## Si4CGe3 in #160, Co_Si defect (next to 1 C), 1 in 16
LDA results
substitution energy E_sub: 1.08 eV

## B2 AuMg
PBE results
formation enthalpy: -0.62 eV atom⁻¹

## TiHfN in #31, Ti_Hf^{0} defect, 24-atom cell
TPSS results
density of states N(E) averaged over approximately EF ± 0.4 eV: 0.503 states/eV per atom

## LiCuZr4S8 in I-4m2, neutral S vacancy (next to 1 Li and 3 Zr), 28-atom cell
PBE results
mean outward relaxation of the nearest neighbours around the defect: 0.735 Å
maximum host-atom displacement Δr_max: 1.712 Å

## Ni3Pd2Co in #38
MACE-MPA-0 (machine-learned potential) results
incompressibility: 189 GPa

## CrTi3N4 in #221, Bi_Cr defect, 1 in 4
LAK results
density of states N(E) averaged over approximately EF ± 0.4 eV: 0.365 states/eV per atom
spin polarisation in the vicinity of the Fermi level: -7.37 %
net spin magnetic moment per cell: 7.666 μ_B
highest spin moment of any atom: 2.751 μ_B

## Ti3F6Br4Cl2 in #12
PBE+D3(BJ) results
remark: doubtful
average electron effective mass: 1.49 m0

## TlScS2 (11-20) surface in #194, 9.3 Å film
PBEsol results
calculated minimum direct band gap: 1.232 eV

## ordered Mo0.75W0.25SSe in #160, nanosheet, 2 layers
r²SCAN+D3(BJ) results
remark: doubtful
electron affinity χ: 3.75 eV

## WGeSi in I4mm, (110) surface, 7.0 Å film
PET-MAD-S 1.6 (machine-learned potential) results
E_surf: 1.82 J/m²

## orthorhombic NaBF4 (0 0 1) surface, 6.9 Å film
HSE06@PBE results
calculated minimum direct band gap: 10.24 eV

## VCuOTe (1 0 0) surface in #129, 5.4 Å film
CHGNet 0.3.0 (machine-learned potential) results
E_surf: 0.56 J/m²

## ordered Ge0.5Si0.5O2 (1 1 0) surface in #20, 5.0 Å film
PBEsol results
electron affinity χ: 4.18 eV

## ordered Hf0.25Zr0.75Al3 in #38
r2SCAN results
formation enthalpy: -0.51 eV atom⁻¹

## WTeO6 in #148, Nb_Te defect, under +1% of biaxial strain in the (0001) plane (on the ordered crystal's own axes), 1 in 4
PBE results
a-axis length: 5.223 Å
unit-cell edge length c: 13.35 Å
mean distance between the dopant and its 6 nearest neighbours: 1.966 Å
ΔV/V (per-atom volumes): 1.207 %

## SnMg3 in #194
r²SCAN+SOC results
remark: doubtful: it includes the strain energy of another functional's geometry
formation enthalpy: -0.11 eV atom⁻¹